DFT results

At the PBE-1/2 on Cu 3d and I 5p level, monoclinic CuNbI6 (space group #10) (shells: Cu 3d I 5p) shows an Eg^dir − Eg (PBE-1/2 on Cu 3d and I 5p) of 0.03 eV.